Calculated properties

Formula, Symmetry, Case, Theory, Result
SrLaFeGeO6, "Cm, #8", -, r2SCAN+U, calculated density 6.43 g/cm3
La5Sb2As2Te, "P6_3/mmc, #194", NSP calculation, r2SCAN meta-GGA, V/N 33 Å³ per atom
Fe2O3(OH), "P-1, #2", -, r2SCAN+rVV10, calculated Eg 0.8 eV
Ba2GdAlO5, P21/m, -, r2SCAN meta-GGA, maximum local moment m_max 6.81 μ_B; saturation magnetisation μ_0M_s 0.00 T; magnetic energy difference ΔE = E_other − EFM (lowest-energy other order) -1 meV per magnetic atom